Calculated properties

Compound  Symmetry  Theory  Result
orthorhombic Be₇BAs₃  Amm2, no. 38  r2SCAN  calculated band gap 0.00 eV
rhombohedral VNiNaF₆  R3, no. 146  r2SCAN+U  volume 12.6 Å³ per atom
SrAs2O6  Pnma  a learned potential, on a structure that the potential relaxed and DFT didn't  volume by a learned potential, on a structure that it relaxed and DFT didn't 10.67 Å³ per atom; formation energy by a learned potential, on a structure that it relaxed and DFT didn't -1.877 eV per atom; energy above rivals by a learned potential, on a structure that it relaxed and DFT didn't 204 meV per atom
orthorhombic Bi₂GeO₅  Cmc2₁, no. 36  r2SCAN  electronic permittivity by r2SCAN 4.83